Relaxed structures from a DFT study of these cases:
- S on As's site with added H near the interface of Al2O3 on As-terminated In0.5Ga0.5As(001)
- S on As's site near the interface of Al2O3 on As-terminated In0.5Ga0.5As(001)

They can include metastable forms and reference structures, such as a clean host or a free molecule. Learned potentials proposed many of the starting structures, and made any amorphous part.

A periodic cell (Al58As55Ga24H5In24O81S, charge +2), relaxed in r2SCAN:
248
Lattice="11.849 0 0 0 11.7451 0 -0.5169 -0.4714 31.2563" pbc="T T T"
As 0.91 0.719 0.228
As 4.135 4.712 0.226
As 7.951 2.063 0.263
As 8.11 7.739 0.263
As 10.64 4.836 0.418
H 5.244 5.735 0.423
As 0.664 6.499 0.517
As 3.456 9.342 0.644
As 9.593 9.698 0.647
In 5.787 8.723 1.548
In 11.798 2.749 1.558
Ga 2.639 11.461 1.601
In 5.717 2.935 1.689
Ga 8.516 0 1.752
Ga 2.615 5.715 1.915
Ga 8.996 5.94 1.868
In 11.684 8.613 1.888
As 4.095 1.302 3.01
As 10.079 1.385 3.113
As 7.379 4.414 3.119
As 4.178 7.196 3.185
As 7.243 10.169 3.213
As 1.408 4.107 3.299
As 1.389 10.132 3.309
As 10.126 7.29 3.519
Ga 8.683 2.828 4.567
In 5.645 11.664 4.628
Ga 2.841 2.719 4.665
In 5.703 5.718 4.683
Ga 2.801 8.639 4.669
In 11.579 11.619 4.659
In 11.708 5.64 4.759
Ga 8.642 8.756 4.759
As 1.416 1.29 6.122
As 7.315 1.356 6.075
As 4.118 10.156 6.14
As 4.154 4.205 6.159
As 10.016 4.228 6.154
As 1.439 7.183 6.156
As 7.276 7.23 6.155
As 10.028 10.184 6.2
Ga 8.66 -0.086 7.586
In 5.754 2.77 7.618
In 11.671 2.774 7.572
Ga 2.773 5.7 7.575
Ga 8.664 5.754 7.57
In 5.714 8.711 7.623
In 11.659 8.662 7.589
Ga 2.75 11.586 7.607
As 4.108 7.187 9.035
As 4.131 1.31 9.086
As 10.056 1.333 9.056
As 1.395 4.266 9.062
As 7.321 4.292 9.071
As 10.028 7.208 9.064
As 1.393 10.13 9.09
As 7.325 10.186 9.088
In 11.642 -0.132 10.528
Ga 2.763 2.799 10.5
Ga 8.712 2.823 10.471
In 5.673 5.735 10.502
In 11.595 5.703 10.503
Ga 2.761 8.625 10.5
Ga 8.686 8.701 10.524
In 5.738 -0.12 10.576
As 1.368 1.399 11.98
As 7.386 1.412 11.998
As 10.05 4.2 12.037
As 4.123 4.254 12.028
As 1.367 7.14 11.958
As 7.244 7.224 11.969
As 4.157 10.064 11.959
As 10.062 10.156 12.034
Ga 2.789 -0.136 13.263
Ga 8.588 5.687 13.307
Ga 2.689 5.684 13.437
In -0.122 8.678 13.422
Ga 8.756 -0.018 13.459
In 5.771 2.815 13.476
In -0.192 2.794 13.583
In 5.739 8.686 13.55
As 9.79 7.286 14.722
As 4.164 1.236 14.773
As 1.415 10.278 14.788
As 4.011 7.139 14.864
As 7.386 10.307 14.872
S 7.34 4.385 15.029
As 10.1 1.36 15.125
As 1.444 4.207 15.098
H 10.381 6.219 15.65
Ga 2.89 8.908 16.196
Ga 8.693 8.837 16.338
In 5.631 -0.187 16.39
Ga 2.812 2.488 16.383
Ga 8.7 2.926 16.473
In -0.117 -0.222 16.597
In 5.433 5.753 16.563
In 0.11 5.62 16.853
As 6.573 7.963 17.507
As 0.776 8.065 17.485
H 8.429 0.433 17.745
As 2.115 0.54 17.731
As 4.588 3.543 17.68
As 7.282 1.433 17.803
As 4.65 9.589 17.835
As 10.592 9.468 17.904
As 9.998 4.515 18.242
H 1.102 7.824 18.946
Al 3.046 3.953 19.404
O 9.639 -0.234 19.716
O 1.423 4.671 19.699
O 6.893 5.908 19.811
O 0.015 1.96 19.93
Al -0.14 3.734 19.882
Al 6.928 7.86 19.915
Al 1.591 1.046 20.028
Al 8.643 5.733 19.995
O 6.959 9.641 20.16
O 4.566 0.333 20.314
Al 7.465 1.782 20.272
O 2.789 2.454 20.445
O 8.788 7.505 20.39
Al 10.423 1.059 20.5
O 9.154 2.353 20.516
O 3.836 5.172 20.519
Al 8.37 10.68 20.504
O 6.048 2.791 20.725
Al 5.683 10.84 20.695
Al 4.466 1.929 20.817
Al 5.484 5.76 20.867
O 7.177 0.177 20.977
Al 2.151 5.845 21.022
O 5.467 7.531 21.073
O 1.161 -0.116 21.247
O 2.657 7.521 21.391
O 11.167 3.876 21.59
O 8.751 4.971 21.608
O 0.405 6.396 21.571
Al 9.867 8.251 21.665
O -0.283 8.9 21.823
O 9.153 9.879 21.867
Al 9.346 3.334 22.026
Al 4.156 8.326 22.021
O 4.77 10.038 22.041
O 10.524 0.768 22.274
O 6.237 5.141 22.392
Al 1.104 7.863 22.372
Al 0.677 10.416 22.356
O 4.347 2.681 22.503
Al 6.148 3.344 22.472
O 2 4.783 22.488
O 7.781 2.558 22.612
Al 0.192 5.017 22.632
Al 2.727 3.285 22.942
Al 7.923 5.909 22.936
O 9.302 7.167 22.984
O 1.963 9.405 23.014
Al 9.744 10.842 23.228
Al 11.417 1.86 23.361
O 1.248 2.455 23.37
Al 4.802 10.981 23.607
O 5.891 0.769 23.711
O 10.1 3.019 23.681
O 4.118 7.714 23.718
O 11.428 10.732 23.803
O 8.483 0.033 24.001
Al 7.48 1.487 24.003
O 3.546 0.517 24.149
O 1.245 7.305 24.07
O 7.102 7.086 24.209
O 6.106 3.159 24.305
O -0.392 5.179 24.32
O 8.305 4.856 24.391
O 6.154 10.042 24.395
Al 4.651 1.93 24.48
O 9.074 9.452 24.518
Al 8.824 7.728 24.622
Al 2.595 8.572 24.565
O 3.252 3.316 24.691
Al 5.412 7.19 24.792
Al 9.962 4.315 24.92
O 3.782 9.963 24.859
O -0.052 1.381 25.034
Al 7.741 10.466 24.984
Al 6.686 4.609 25.137
Al 1.491 2.361 25.286
O 5.137 5.487 25.289
Al 0.817 6.116 25.323
Al -0.138 -0.317 25.406
Al 3.029 -0.312 25.698
O 7.9 1.661 25.802
Al 3.629 4.636 25.872
O 2.467 5.887 25.945
O 9.586 6.956 25.946
O 1.361 10.724 25.929
Al 5.344 9.847 26.014
O 2.466 1.285 26.317
O 4.959 1.952 26.285
O 0.96 3.658 26.291
O 5.349 8.089 26.324
O 2.242 8.42 26.32
O 10.304 0.009 26.482
O 9.859 3.453 26.455
Al 9.537 1.654 26.601
O 7.138 10.25 26.615
Al 6.573 2.301 26.798
O 6.821 4.067 26.777
O 0.296 6.712 26.908
O 4.428 11.099 26.897
Al 10.578 7.542 27.256
O 11.151 9.239 27.263
Al 1.144 9.537 27.344
O 3.528 3.845 27.486
Al 2.143 6.966 27.491
Al 3.507 2.025 27.574
Al 1.1 3.643 28.024
Al 10.634 10.809 28.002
Al 5.215 7.604 28.058
O 3.844 6.506 28.244
Al 9.698 3.69 28.314
Al 7.712 9.995 28.28
O 9.391 1.911 28.371
Al 6.763 4.831 28.372
O 6.599 6.568 28.434
O 8.436 8.439 28.358
O 0.477 11.119 28.37
O 6.915 1.998 28.458
O 1.866 2.121 28.649
O 11.351 4.087 28.721
O 1.682 5.29 28.718
O 1.779 8.431 28.664
O 9.066 11.093 28.747
Al 4.763 11.199 28.668
O 8.472 4.896 28.773
O 10.349 6.74 28.846
O 4.708 9.14 28.794
O 4.47 1.32 28.923
Al 3.627 4.883 29.007
O 6.561 11.145 29.032
Al 8.45 6.841 29.107
Al 8.016 0.782 29.232
O 5.437 4.081 29.246
O 2.982 11.024 29.196
Al 1.557 0.441 29.363
Al -0.087 5.721 29.375
Al 3.061 9.261 29.592
Al 5.682 2.338 29.728
H 9.505 9.429 30.477

A periodic cell (Al58As55Ga24H5In24O81S, charge +2), relaxed in r2SCAN:
248
Lattice="11.849 0 0 0 11.7451 0 -0.5169 -0.4714 31.2563" pbc="T T T"
As 0.891 0.725 0.215
As 4.128 4.719 0.228
As 7.954 2.072 0.269
As 8.097 7.749 0.252
As 10.626 4.843 0.411
H 5.238 5.739 0.433
As 0.653 6.505 0.514
As 3.44 9.35 0.646
As 9.579 9.705 0.642
In 11.781 2.755 1.547
In 5.772 8.729 1.542
Ga 2.618 11.471 1.592
Ga 8.505 0.006 1.748
In 5.699 2.937 1.68
Ga 2.6 5.721 1.91
Ga 8.977 5.949 1.854
In 11.667 8.618 1.878
As 4.07 1.312 2.997
As 10.062 1.396 3.103
As 7.356 4.427 3.096
As 4.159 7.204 3.175
As 7.223 10.18 3.201
As 1.387 4.114 3.287
As 1.366 10.141 3.294
As 10.103 7.3 3.506
Ga 8.656 2.847 4.541
In 11.558 11.626 4.645
In 5.619 11.673 4.611
Ga 2.816 2.728 4.654
In 11.685 5.649 4.744
In 5.682 5.723 4.668
Ga 2.777 8.649 4.651
Ga 8.618 8.766 4.745
As 7.283 1.382 6.043
As 1.388 1.3 6.105
As 4.127 4.218 6.142
As 9.977 4.247 6.127
As 1.413 7.198 6.134
As 7.246 7.243 6.137
As 4.084 10.171 6.117
As 10.001 10.197 6.181
Ga 8.628 -0.058 7.545
In 11.622 2.783 7.533
In 5.72 2.781 7.601
Ga 2.746 5.716 7.553
Ga 8.635 5.775 7.553
In 5.673 8.721 7.596
In 11.63 8.671 7.57
Ga 2.719 11.596 7.59
As 10.021 1.343 9.03
As 1.336 4.284 9.004
As 7.289 4.306 9.049
As 4.069 7.208 9.018
As 9.994 7.231 9.046
As 7.283 10.224 9.028
As 4.093 1.324 9.065
As 1.358 10.142 9.07
Ga 2.686 2.815 10.438
Ga 8.681 2.838 10.441
In 5.703 -0.117 10.549
In 11.605 -0.12 10.506
In 11.569 5.717 10.477
In 5.656 5.767 10.476
Ga 2.712 8.638 10.492
Ga 8.652 8.772 10.466
As 4.009 4.305 11.925
As 1.292 7.183 11.949
As 7.225 7.316 11.894
As 4.12 10.08 11.944
As 1.326 1.405 11.953
As 7.354 1.419 11.974
As 10.021 4.205 12.004
As 10.019 10.193 12.015
Ga 8.65 5.845 13.179
Ga 2.73 -0.142 13.254
In 5.579 2.771 13.287
Ga 2.598 5.696 13.408
In 11.572 8.635 13.448
Ga 8.686 -0.03 13.463
In 5.706 8.704 13.535
In -0.184 2.838 13.568
S 6.961 4.669 14.614
As 1.358 10.232 14.741
As 4.091 1.253 14.764
As 9.879 7.102 14.848
As 3.933 7.174 14.822
As 7.369 10.283 14.888
As 10.139 1.338 15.138
As 1.379 4.264 15.098
H 7.82 3.835 15.234
Ga 2.806 8.893 16.206
In 5.576 -0.197 16.349
Ga 8.738 8.774 16.279
Ga 2.756 2.545 16.38
In 11.519 5.781 16.406
In 5.245 5.855 16.626
In -0.074 11.46 16.592
Ga 9.156 2.497 17.045
As 0.708 7.971 17.454
As 6.55 7.98 17.498
As 4.59 3.558 17.647
As 2.129 0.561 17.719
As 4.61 9.596 17.824
H 8.229 0.139 17.909
As 10.589 9.448 17.89
As 7.25 1.311 17.953
As 10.071 4.517 18.28
H 1.02 7.652 18.902
Al 3.081 3.95 19.412
O 1.473 4.665 19.747
O 9.684 -0.229 19.759
O 6.903 5.9 19.807
O 0.051 1.973 19.948
Al -0.079 3.752 19.912
Al 6.946 7.858 19.901
Al 1.613 1.039 20.022
Al 8.643 5.704 20.004
O 6.992 9.64 20.157
O 4.62 0.317 20.343
Al 7.502 1.765 20.444
O 2.825 2.436 20.435
O 8.811 7.479 20.385
Al 10.477 1.056 20.537
O 9.204 2.35 20.54
O 3.87 5.161 20.537
Al 8.411 10.669 20.522
O 6.052 2.789 20.745
Al 5.731 10.827 20.742
Al 4.484 1.91 20.84
Al 5.507 5.763 20.875
Al 2.184 5.838 21.038
O 7.223 0.137 21.088
O 5.495 7.533 21.08
O 1.17 -0.121 21.241
O 2.686 7.515 21.403
O 11.198 3.879 21.619
O 8.761 4.96 21.621
O 0.431 6.393 21.583
Al 9.896 8.231 21.66
O -0.258 8.892 21.824
O 9.182 9.854 21.882
Al 9.385 3.34 22.04
Al 4.181 8.318 22.033
O 4.795 10.025 22.064
O 10.556 0.768 22.306
O 6.255 5.144 22.403
Al 1.13 7.862 22.376
Al 0.692 10.411 22.359
O 4.357 2.674 22.526
Al 6.149 3.352 22.484
O 2.031 4.791 22.519
O 7.785 2.524 22.567
Al 0.224 5.023 22.655
Al 7.938 5.909 22.946
Al 2.745 3.289 22.973
O 9.32 7.161 22.989
O 1.982 9.405 23.02
Al 9.76 10.817 23.249
Al 11.433 1.868 23.389
O 1.265 2.461 23.393
Al 4.818 10.974 23.625
O 5.906 0.762 23.729
O 10.101 3.016 23.702
O 4.137 7.709 23.73
O 11.446 10.716 23.815
O 8.502 0.027 24.009
Al 7.497 1.481 24.005
O 1.262 7.304 24.077
O 3.561 0.512 24.162
O 7.121 7.084 24.219
O 6.143 3.15 24.307
O -0.373 5.176 24.336
O 8.32 4.85 24.395
O 6.172 10.035 24.409
Al 4.668 1.922 24.493
O 9.089 9.448 24.535
Al 8.842 7.724 24.627
Al 2.611 8.57 24.573
O 3.275 3.313 24.714
Al 5.431 7.188 24.804
Al 9.976 4.323 24.939
O 3.798 9.958 24.873
Al 7.756 10.466 24.998
O -0.034 1.377 25.054
Al 6.705 4.606 25.148
Al 1.509 2.356 25.306
O 5.156 5.482 25.296
Al 0.834 6.119 25.335
Al -0.123 -0.324 25.415
Al 3.046 -0.316 25.712
O 7.92 1.66 25.804
Al 3.648 4.637 25.888
O 9.606 6.942 25.945
O 1.378 10.72 25.936
O 2.483 5.885 25.956
Al 5.361 9.845 26.028
O 2.486 1.28 26.332
O 4.979 1.952 26.294
O 0.976 3.655 26.305
O 5.365 8.086 26.335
O 2.255 8.416 26.327
O 10.315 0.005 26.488
O 9.874 3.453 26.468
Al 9.554 1.654 26.611
O 7.151 10.254 26.628
Al 6.593 2.296 26.805
O 6.837 4.062 26.785
O 0.309 6.711 26.918
O 4.446 11.098 26.908
Al 10.589 7.541 27.26
O 11.162 9.238 27.264
Al 1.156 9.534 27.349
O 3.546 3.844 27.499
Al 2.157 6.964 27.503
Al 3.524 2.024 27.587
Al 1.114 3.644 28.037
Al 10.647 10.806 28.008
Al 5.228 7.604 28.069
Al 9.712 3.689 28.331
O 3.858 6.505 28.254
Al 7.726 9.994 28.291
O 9.408 1.909 28.381
Al 6.776 4.829 28.38
O 6.612 6.565 28.436
O 8.451 8.436 28.351
O 0.491 11.115 28.37
O 6.932 1.993 28.464
O 1.882 2.122 28.66
O 11.366 4.088 28.731
O 1.696 5.294 28.724
O 1.789 8.43 28.67
Al 4.777 11.198 28.68
O 8.484 4.896 28.778
O 10.358 6.74 28.848
O 4.718 9.14 28.804
O 9.08 11.091 28.755
O 4.487 1.319 28.933
Al 3.641 4.884 29.019
O 6.574 11.14 29.047
Al 8.461 6.84 29.109
Al 8.032 0.779 29.244
O 2.994 11.027 29.201
O 5.453 4.08 29.257
Al 1.565 0.441 29.367
Al -0.075 5.726 29.375
Al 3.069 9.263 29.598
Al 5.7 2.337 29.734
H 9.494 9.439 30.473

A periodic cell (Al58As55Ga24H5In24O81S, charge +2), relaxed in r2SCAN:
248
Lattice="11.849 0 0 0 11.7451 0 -0.5169 -0.4714 31.2563" pbc="T T T"
As 0.914 0.715 0.227
As 4.134 4.707 0.224
As 7.953 2.062 0.263
As 8.109 7.73 0.264
As 10.632 4.822 0.416
H 5.242 5.729 0.43
As 0.656 6.486 0.513
As 3.456 9.335 0.641
As 9.59 9.689 0.65
In 5.786 8.712 1.546
In 11.793 2.739 1.558
Ga 2.637 11.452 1.602
Ga 8.512 -0.009 1.75
In 5.713 2.926 1.684
Ga 2.61 5.704 1.911
Ga 8.991 5.927 1.868
In 11.682 8.599 1.886
As 4.093 1.292 3.013
As 10.074 1.374 3.113
As 7.373 4.401 3.122
As 4.172 7.186 3.183
As 7.239 10.16 3.213
As 1.403 4.097 3.299
As 1.385 10.12 3.309
As 10.123 7.276 3.52
Ga 8.677 2.813 4.568
In 5.64 11.651 4.63
Ga 2.836 2.708 4.665
In 5.693 5.705 4.681
Ga 2.797 8.627 4.669
In 11.574 11.607 4.658
In 11.703 5.626 4.762
Ga 8.636 8.742 4.755
As 1.411 1.277 6.123
As 7.31 1.34 6.08
As 4.111 10.144 6.145
As 4.147 4.193 6.162
As 10.011 4.21 6.157
As 1.436 7.168 6.159
As 7.269 7.216 6.151
As 10.023 10.169 6.198
Ga 8.654 -0.109 7.588
In 5.746 2.756 7.618
In 11.667 2.757 7.578
Ga 2.767 5.686 7.582
Ga 8.651 5.736 7.565
In 11.655 8.649 7.586
In 5.709 8.696 7.623
Ga 2.745 11.576 7.612
As 4.112 7.168 9.042
As 4.127 1.298 9.089
As 10.045 1.312 9.06
As 1.386 4.253 9.069
As 7.31 4.281 9.071
As 10.02 7.192 9.054
As 1.384 10.114 9.094
As 7.321 10.162 9.097
In 11.627 -0.153 10.536
Ga 2.756 2.784 10.506
Ga 8.701 2.813 10.468
In 5.675 5.719 10.524
In 11.563 5.678 10.499
Ga 2.768 8.618 10.495
Ga 8.663 8.649 10.525
In 5.733 -0.137 10.578
As 1.369 7.095 11.949
As 1.363 1.372 11.979
As 7.374 1.404 11.991
As 4.109 4.241 12.033
As 10.038 4.174 12.037
As 7.252 7.192 12.005
As 4.158 10.05 11.97
As 10.006 10.137 12.057
Ga 2.817 -0.121 13.273
Ga 8.587 5.64 13.346
In 0.071 8.885 13.256
Ga 8.741 0.02 13.493
In 5.758 2.799 13.477
Ga 2.681 5.654 13.473
In -0.173 2.792 13.577
In 5.741 8.671 13.566
As 4.146 1.261 14.795
As 3.998 7.141 14.875
As 1.46 10.33 14.854
As 7.356 10.338 14.868
S 7.288 4.327 15.019
As 9.744 6.99 15.033
As 10.1 1.388 15.136
As 1.391 4.243 15.104
H 8.946 6.274 16.105
Ga 2.877 8.876 16.252
Ga 8.733 8.936 16.317
In 5.599 -0.173 16.417
Ga 2.778 2.543 16.391
Ga 8.701 2.94 16.518
In -0.204 5.789 16.522
In -0.131 -0.176 16.632
In 5.433 5.772 16.581
As 0.761 8.031 17.485
As 6.597 7.994 17.495
H 8.413 0.415 17.748
As 2.119 0.573 17.731
As 4.586 3.552 17.679
As 7.275 1.424 17.814
As 10.622 9.499 17.915
As 4.655 9.584 17.858
As 10.019 4.539 18.231
H 1.059 7.729 18.939
Al 3.047 3.966 19.409
O 9.641 -0.219 19.719
O 1.435 4.678 19.724
O 6.891 5.919 19.805
O 0.02 1.975 19.928
Al -0.13 3.756 19.868
Al 6.935 7.869 19.909
Al 1.593 1.063 20.033
Al 8.643 5.735 19.981
O 6.967 9.649 20.159
O 4.575 0.342 20.311
Al 7.469 1.786 20.28
O 8.793 7.509 20.385
Al 10.428 1.075 20.498
O 9.157 2.365 20.512
O 2.796 2.464 20.455
O 3.844 5.18 20.527
Al 8.376 10.689 20.505
O 6.053 2.8 20.725
Al 5.688 10.845 20.694
Al 4.473 1.936 20.819
Al 5.489 5.772 20.868
O 7.182 0.182 20.987
Al 2.154 5.853 21.026
O 5.473 7.543 21.072
O 1.167 -0.105 21.246
O 2.661 7.529 21.393
O 11.169 3.888 21.583
O 8.751 4.981 21.601
O 0.407 6.407 21.577
Al 9.874 8.255 21.659
O -0.277 8.91 21.821
O 9.16 9.884 21.865
Al 9.353 3.347 22.019
Al 4.16 8.335 22.019
O 4.774 10.047 22.041
O 10.529 0.777 22.272
O 6.243 5.151 22.393
Al 1.109 7.872 22.373
Al 0.682 10.425 22.353
O 4.355 2.687 22.507
Al 6.155 3.354 22.471
O 2.004 4.795 22.499
O 7.787 2.567 22.608
Al 0.195 5.023 22.63
Al 2.732 3.292 22.935
Al 7.929 5.918 22.931
O 9.308 7.175 22.981
O 1.968 9.415 23.014
Al 9.751 10.849 23.225
Al 11.422 1.869 23.358
O 1.254 2.46 23.366
Al 4.808 10.989 23.606
O 5.897 0.776 23.711
O 10.106 3.029 23.676
O 4.123 7.724 23.717
O 11.434 10.742 23.801
O 8.49 0.041 23.999
Al 7.487 1.495 23.999
O 3.552 0.525 24.147
O 1.249 7.318 24.074
O 7.108 7.094 24.208
O 6.114 3.167 24.304
O -0.386 5.187 24.32
O 8.312 4.865 24.388
O 6.16 10.049 24.393
Al 4.657 1.938 24.475
O 9.08 9.459 24.517
Al 8.83 7.736 24.619
Al 2.6 8.581 24.564
O 3.256 3.322 24.689
Al 5.418 7.198 24.79
Al 9.967 4.322 24.916
O 3.788 9.971 24.859
O -0.048 1.392 25.033
Al 7.747 10.473 24.981
Al 6.692 4.619 25.134
Al 1.499 2.37 25.281
O 5.143 5.495 25.288
Al 0.824 6.122 25.321
Al -0.132 -0.307 25.403
Al 3.035 -0.304 25.696
O 7.907 1.668 25.799
Al 3.635 4.643 25.868
O 2.474 5.895 25.944
O 9.591 6.965 25.945
O 1.366 10.732 25.928
Al 5.349 9.855 26.011
O 2.471 1.292 26.315
O 4.965 1.959 26.282
O 0.967 3.665 26.29
O 5.355 8.097 26.323
O 2.25 8.43 26.32
O 10.311 0.016 26.481
O 9.865 3.46 26.452
Al 9.545 1.662 26.597
O 7.143 10.259 26.613
Al 6.579 2.309 26.793
O 6.827 4.074 26.774
O 0.304 6.716 26.91
O 4.432 11.106 26.897
Al 10.587 7.548 27.253
O 11.157 9.245 27.264
Al 1.149 9.545 27.343
O 3.535 3.851 27.483
Al 2.152 6.975 27.488
Al 3.514 2.031 27.569
Al 1.106 3.648 28.022
Al 10.64 10.815 28
Al 5.222 7.611 28.056
O 3.85 6.513 28.245
Al 9.703 3.697 28.31
Al 7.716 10.004 28.278
O 9.397 1.918 28.368
Al 6.768 4.835 28.369
O 6.604 6.572 28.431
O 8.434 8.446 28.365
O 0.484 11.125 28.37
O 6.921 2.008 28.455
O 1.872 2.126 28.649
O 11.357 4.095 28.718
O 1.69 5.294 28.718
O 1.784 8.437 28.664
O 9.072 11.1 28.747
Al 4.769 11.206 28.667
O 8.477 4.902 28.771
O 10.353 6.748 28.843
O 4.715 9.147 28.795
O 4.475 1.327 28.921
Al 3.632 4.889 29.004
O 6.566 11.155 29.031
Al 8.454 6.845 29.102
Al 8.022 0.789 29.227
O 5.442 4.088 29.247
O 2.99 11.03 29.201
Al 1.563 0.446 29.362
Al -0.079 5.729 29.364
Al 3.068 9.266 29.591
Al 5.687 2.344 29.724
H 9.501 9.422 30.479

A periodic cell (Al58As55Ga24H5In24O81S), relaxed in r2SCAN:
248
Lattice="11.849 0 0 0 11.7451 0 -0.5169 -0.4714 31.2563" pbc="T T T"
As 0.916 0.725 0.212
As 7.934 2.058 0.246
As 4.117 4.691 0.199
As 8.099 7.726 0.25
As 10.623 4.807 0.397
H 5.227 5.71 0.408
As 0.646 6.477 0.5
As 3.449 9.336 0.629
As 9.582 9.684 0.641
In 11.779 2.733 1.568
In 5.767 8.701 1.563
Ga 2.625 11.449 1.603
In 5.695 2.916 1.687
Ga 8.503 -0.016 1.752
Ga 2.6 5.689 1.904
Ga 8.98 5.917 1.854
In 11.669 8.588 1.888
As 4.079 1.281 3.014
As 10.06 1.364 3.114
As 7.357 4.396 3.11
As 4.158 7.167 3.183
As 7.23 10.153 3.212
As 1.391 4.094 3.3
As 1.37 10.114 3.302
As 10.109 7.263 3.511
Ga 8.656 2.808 4.577
In 5.628 11.641 4.646
Ga 2.82 2.701 4.681
In 5.682 5.691 4.697
Ga 2.781 8.619 4.676
In 11.56 11.595 4.674
In 11.689 5.622 4.78
Ga 8.626 8.726 4.771
As 1.392 1.272 6.128
As 7.291 1.339 6.085
As 4.099 10.126 6.145
As 4.133 4.18 6.173
As 9.981 4.21 6.153
As 1.423 7.167 6.167
As 7.256 7.202 6.16
As 10.009 10.157 6.208
In 11.633 2.757 7.585
Ga 2.752 5.682 7.609
Ga 8.629 5.722 7.606
In 11.638 8.635 7.624
In 5.69 8.673 7.648
Ga 2.735 11.567 7.623
Ga 8.634 11.628 7.611
In 5.73 2.746 7.658
As 4.101 1.28 9.103
As 10.019 1.322 9.063
As 1.347 4.249 9.061
As 7.289 4.27 9.111
As 4.112 7.141 9.07
As 10.001 7.178 9.084
As 1.381 10.109 9.099
As 7.292 10.155 9.097
In 11.615 -0.142 10.529
Ga 2.737 2.802 10.521
Ga 8.638 2.756 10.534
Ga 2.75 8.593 10.522
In 5.726 -0.133 10.619
In 5.618 5.653 10.611
In 11.569 5.677 10.551
Ga 8.657 8.68 10.553
As 1.344 1.362 11.978
As 1.344 7.144 11.975
As 7.247 7.183 12.015
As 4.144 10.03 11.981
As 10.036 10.16 12.023
As 7.259 1.431 12.056
As 4.1 4.124 12.093
As 10.012 4.163 12.072
Ga 2.772 -0.159 13.297
Ga 8.695 -0.003 13.419
Ga 2.669 5.625 13.413
Ga 8.77 5.829 13.372
In -0.15 8.704 13.437
In -0.169 2.787 13.605
In 5.745 8.662 13.592
In 5.978 3.089 13.817
As 4.151 1.282 14.665
As 1.419 10.252 14.819
As 3.986 7.106 14.879
As 10.063 7.225 14.863
As 7.404 10.293 14.889
As 10.083 1.355 15.125
As 1.403 4.24 15.124
S 7.722 4.849 15.577
In 5.543 -0.186 16.291
Ga 2.793 2.46 16.329
Ga 8.802 8.826 16.3
Ga 2.852 8.858 16.263
H 8.502 5.686 16.362
In -0.253 5.807 16.468
In -0.102 -0.217 16.602
Ga 8.796 2.913 16.613
In 5.361 5.765 16.66
As 0.766 8.001 17.524
As 6.582 7.988 17.501
H 8.355 0.352 17.699
As 7.247 1.395 17.745
As 4.551 3.489 17.702
As 2.123 0.568 17.772
As 10.642 9.483 17.942
As 4.67 9.618 17.854
As 10.055 4.551 18.271
H 1.082 7.71 18.979
Al 3.034 3.955 19.422
O 9.605 -0.208 19.717
O 1.436 4.674 19.745
O 6.902 5.9 19.811
Al -0.13 3.759 19.875
Al 6.935 7.857 19.895
O 0.014 1.973 19.956
Al 8.656 5.723 19.982
Al 1.59 1.061 20.066
Al 7.468 1.763 20.175
O 6.956 9.629 20.176
O 4.525 0.359 20.317
O 8.786 7.499 20.394
Al 10.409 1.075 20.486
O 9.138 2.36 20.508
O 3.847 5.171 20.536
Al 8.346 10.688 20.499
O 2.768 2.504 20.615
Al 5.64 10.832 20.613
O 6.095 2.806 20.707
Al 4.503 1.964 20.784
O 7.137 0.184 20.935
Al 5.499 5.754 20.865
Al 2.155 5.85 21.029
O 5.475 7.522 21.075
O 1.16 -0.103 21.28
O 2.656 7.528 21.396
O 11.169 3.871 21.596
O 8.761 4.973 21.609
O 0.406 6.399 21.584
Al 9.862 8.262 21.651
O -0.287 8.905 21.832
O 9.15 9.893 21.861
Al 9.348 3.334 22.016
Al 4.165 8.325 22.002
O 4.755 10.042 22.008
O 10.509 0.765 22.265
O 6.255 5.142 22.398
Al 1.1 7.864 22.375
Al 0.671 10.415 22.363
O 4.417 2.669 22.503
Al 6.189 3.342 22.46
O 2.01 4.783 22.496
O 7.806 2.565 22.64
Al 0.205 5.008 22.627
Al 2.729 3.226 22.775
Al 7.938 5.914 22.923
O 9.304 7.179 22.98
O 1.952 9.407 23.023
Al 9.749 10.87 23.205
Al 11.425 1.862 23.331
O 1.254 2.44 23.31
Al 4.808 10.984 23.572
O 5.904 0.757 23.735
O 10.11 3.013 23.677
O 4.122 7.723 23.707
O 11.423 10.744 23.805
O 8.486 0.037 24.002
Al 7.484 1.493 24.012
O 3.548 0.521 24.112
O 1.251 7.303 24.074
O 7.107 7.081 24.214
O 6.126 3.159 24.308
O -0.391 5.18 24.312
Al 4.65 1.944 24.436
O 8.322 4.866 24.387
O 6.151 10.02 24.363
O 9.075 9.454 24.515
O 3.238 3.307 24.622
Al 8.828 7.732 24.615
Al 2.599 8.573 24.553
Al 5.413 7.191 24.777
O 3.784 9.973 24.84
Al 9.97 4.306 24.904
O -0.023 1.402 25.007
Al 7.733 10.46 24.954
Al 6.694 4.625 25.114
Al 1.53 2.39 25.216
O 5.135 5.486 25.264
Al 0.832 6.094 25.313
Al -0.123 -0.286 25.392
Al 3.033 -0.297 25.665
O 7.905 1.665 25.807
Al 3.621 4.622 25.813
O 2.489 5.901 25.932
O 9.587 6.97 25.947
O 1.367 10.738 25.921
Al 5.337 9.853 25.984
O 0.985 3.684 26.241
O 2.47 1.301 26.28
O 4.953 1.968 26.259
O 5.343 8.095 26.309
O 2.252 8.436 26.311
O 9.868 3.458 26.449
O 10.326 0.036 26.476
Al 9.537 1.666 26.6
O 7.128 10.258 26.589
Al 6.566 2.32 26.774
O 6.826 4.084 26.758
O 0.31 6.712 26.894
O 4.427 11.11 26.874
Al 10.598 7.546 27.239
O 11.157 9.246 27.255
Al 1.152 9.552 27.332
O 3.525 3.854 27.45
Al 3.509 2.033 27.538
Al 2.157 6.978 27.472
Al 1.111 3.656 27.979
Al 5.218 7.616 28.043
Al 10.638 10.818 27.987
O 3.847 6.521 28.241
Al 9.701 3.702 28.31
Al 7.706 10.011 28.255
O 9.389 1.926 28.37
O 6.909 2.016 28.438
Al 6.765 4.842 28.352
O 6.6 6.578 28.414
O 8.421 8.456 28.359
O 0.481 11.126 28.36
O 1.863 2.129 28.615
Al 4.76 11.211 28.643
O 11.362 4.099 28.686
O 1.69 5.296 28.693
O 1.783 8.441 28.651
O 9.062 11.108 28.719
O 8.474 4.91 28.757
O 10.355 6.751 28.829
O 4.71 9.153 28.778
O 4.465 1.332 28.896
Al 3.628 4.888 28.978
O 6.557 11.161 29.007
Al 8.451 6.854 29.094
Al 8.009 0.796 29.215
O 5.433 4.094 29.221
O 2.985 11.034 29.181
Al 1.56 0.454 29.348
Al -0.076 5.727 29.352
Al 3.065 9.27 29.583
Al 5.674 2.35 29.71
H 9.494 9.423 30.471
